Simulation summary

Crystal, Case, Theory, Remark, Result
unsupported 2-cation-layer HfO2 (-111) slab cleaved from the monoclinic P21/c phase, "4 O per face in a 44 Å² surface unit cell, each replaced with 2 F", r2SCAN+rVV10, not checked against measurements; it may have no barrier to the lower form; only metastable, "cation layer 1 effective coordination number (layers numbered from the surface, mean of top and bottom) 6.4"
"substrate-free ZrO2 film with a thickness of 6 cation layers, cut parallel to the (100) plane of the polar Pca21 crystal", "polar axis ∥ c, double-sided HF adsorption at 2 per 26 Å² per face", r2SCAN+rVV10, not checked against measurements, "cation layer 1 effective coordination number (layers numbered from the surface, mean of top and bottom) 6.7; cation layer 2 effective coordination number (layers numbered from the surface, mean of top and bottom) 6.8; cation layer 3 effective coordination number (layers numbered from the surface, mean of top and bottom) 6.8"
a free-standing (001) film of 6 cation layers cut from antipolar orthorhombic (Pbca) Hf0.5Zr0.5O2, "indexed on a 10.0 × 5.2 × 5.1 Å cell, Hf and Zr in alternate planes, at -1.5% biaxial strain, bare", r2SCAN+rVV10, not checked against measurements, "cation layer 1 effective coordination number (layers numbered from the surface, mean of top and bottom) 5.6; cation layer 2 effective coordination number (layers numbered from the surface, mean of top and bottom) 6.7; cation layer 3 effective coordination number (layers numbered from the surface, mean of top and bottom) 6.8"